Formula, Space group, Functional, Result
BaPb2Te3, "P-3m1, No. 164", HSE06, density 6.883 g/cm³; mean distance to the nearest neighbour 3.323 Å; lattice constant a 4.733 Å; lattice constant c 11.62 Å; mean distance from the Pb site to its 6 nearest neighbours 3.294 Å
RbLiHgSe2, "I-4m2, No. 119", HSE06, density 5.455 g/cm³; mean distance to the nearest neighbour 2.888 Å; lattice constant a 4.355 Å; lattice constant c 14.47 Å; mean distance from the Hg site to its 4 nearest neighbours 2.685 Å